r2SCAN meta-GGA run on GeOs4Te7 (R3, no. 146) finished: mass density = 10.94 g/cm^3, signed distance to the hull of all other phases (positive above) = 148 meV atom⁻¹, atomization energy per atom = 4.34 eV atom⁻¹, DOS at E_F = 0.61 per eV per atom
r2SCAN meta-GGA run on WAs2O7 (P1, no. 1) finished: mass density = 5.18 g/cm^3, signed distance to the hull of all other phases (positive above) = 85 meV atom⁻¹, atomization energy per atom = 4.94 eV atom⁻¹
r2SCAN meta-GGA run on Ir7CuGe8 (Pm, no. 6) finished: mass density = 13.31 g/cm^3, signed distance to the hull of all other phases (positive above) = 9 meV atom⁻¹, atomization energy per atom = 5.62 eV atom⁻¹, DOS at E_F = 0.38 per eV per atom
r2SCAN meta-GGA run on ordered In0.5Ga0.5S (I4/mcm, no. 140) finished: mass density = 4.49 g/cm^3, atomization energy per atom = 3.49 eV atom⁻¹, DOS at E_F = 0.028 per eV per atom
r2SCAN+rVV10 run on (As4S5)(S8)3 (P1, no. 1) finished: mass density = 2.29 g/cm^3, signed distance to the hull of all other phases (positive above) = 29 meV atom⁻¹, atomization energy per atom = 3.10 eV atom⁻¹
DFT-LDA run on Rh3Sn4Sb3O20 (Cmm2) finished: mass density = 7.23 g/cm^3
r2SCAN meta-GGA run on Cu3Sn (Pm-3m) finished: mass density = 9.15 g/cm^3, signed distance to the hull of all other phases (positive above) = 74 meV atom⁻¹, atomization energy per atom = 3.66 eV atom⁻¹, DOS at E_F = 0.27 per eV per atom [experimental value: Cu3Sn (phase not stated): density = 8.9 g/cm³ (298 K)]
r2SCAN meta-GGA run on calcium tungstate (Pbcn, no. 60) finished: mass density = 5.87 g/cm^3, signed distance to the hull of all other phases (positive above) = 26 meV atom⁻¹, atomization energy per atom = 6.42 eV atom⁻¹ [experimental value: CaWO4 (scheelite, I41/a): density = 6.1 g/cm³ (single crystal)]
r2SCAN+rVV10 run on K2PtTe2 (Immm) finished: mass density = 5.52 g/cm^3, signed distance to the hull of all other phases (positive above) = -48 meV atom⁻¹, atomization energy per atom = 3.51 eV atom⁻¹
r2SCAN+rVV10 run on ZnAs2O4 (P21/c) finished: mass density = 4.70 g/cm^3, signed distance to the hull of all other phases (positive above) = -16 meV atom⁻¹, atomization energy per atom = 4.18 eV atom⁻¹ [experimental value: density = 4.62 g/cm³ (leiteite, single crystal)]
r2SCAN meta-GGA run on Li6BaCa3P2N8 (P-3m1) finished: mass density = 3.36 g/cm^3, signed distance to the hull of all other phases (positive above) = 34 meV atom⁻¹, atomization energy per atom = 4.11 eV atom⁻¹
r2SCAN meta-GGA run on Ni3Ir2Zn4GeSb (Cmmm, no. 65) finished: mass density = 10.55 g/cm^3, atomization energy per atom = 3.86 eV atom⁻¹, DOS at E_F = 0.328 per eV per atom